Task: estimate the r²SCAN result for a sheet of WNbSe4.
Answer: lattice parameter a 3.406 angstrom, b-axis length 5.894 angstrom, average nearest-neighbor distance 2.549 angstrom, z_max − z_min of the atomic positions 3.383 angstrom and average bond length from W to its 6 closest atoms 2.551 angstrom

Q: What does GGA-PBEsol give for the In(Bi) defect (site 2 of 3) in platinum dibismuthide (PtBi2) [P31m] (1/18 substitution)?
A: The lattice parameter a is 6.594 angstrom, the c lattice constant is 6.061 angstrom, the mean distance between the dopant and its 3 nearest neighbours is 2.766 angstrom and the volumetric strain based on volume per atom is -0.498 %.

Task: estimate the GGA-PBEsol result for the P(Te) defect (site 1 of 5) in a sheet of BiSb3SeTe5 (20% P substitution).
Answer: lattice parameter a 4.072 angstrom, b-axis length 7.081 angstrom, z_max − z_min of the atomic positions 7.596 angstrom, mean distance between the dopant and its 3 nearest neighbours 2.643 angstrom and relative variation of the area per atom -6.153 %

Task: estimate the GGA-PBE result for the Zn(Al) defect in barium aluminum tantalate (Ba2AlTaO6) [P4/mmm] (1/4 substitution).
Answer: lattice parameter a 4.037 angstrom, c lattice constant 8.261 angstrom, mean distance between the dopant and its 6 nearest neighbours 2.196 angstrom and volumetric strain based on volume per atom 2.369 %